1. CaMn7O12 [Im-3, cubic]: r²SCAN magnetization M 1.35 Bohr magnetons per atom
2. K2Y2Sc10Ge3S12 [C2/m, monoclinic]: r²SCAN magnetization M 0.00 Bohr magnetons per atom
3. Na2BeSiSe4 [I-42m, tetragonal]: r²SCAN magnetization M 0.00 Bohr magnetons per atom
4. Ag2CuSeBr2 [Imm2, orthorhombic]: r²SCAN magnetization M 0.00 Bohr magnetons per atom
5. Gd8Y4Al17Si3O45N3 [P1, triclinic]: r²SCAN (remark: the magnetic order is undecided) magnetization M 0.00 Bohr magnetons per atom
6. Na2CuAl3Si3 [Imm2, orthorhombic]: r²SCAN magnetization M 0.00 Bohr magnetons per atom
7. La2NiC [Cmcm, orthorhombic]: LDA magnetization M 0.00 Bohr magnetons per atom
8. iron monoboride (FeB) [Pccn, orthorhombic]: r²SCAN magnetization M 0.95 Bohr magnetons per atom [observed: FeB (FeB type, Pnma): saturation moment per atom 0.56 μB (bulk magnetic measurements)]